formula & case & functional & remark & net AIM charge on the molecule [e] & internuclear distance of the molecule's bond [Å] & displacement of the most displaced atom of the amorphous host [Å] & strain energy stored in the glass [eV] \\
\hline
amorphous GeS2 & one N2 molecule, at one cell's bottleneck, centred 2.5 Å from the nearest atom of the undisturbed glass, closest contact N to S 2.93 Å, at the transition state & r²SCAN+rVV10 & a learned potential made the glass & -0.05 & 1.114 & 0.74 & 0.31 \\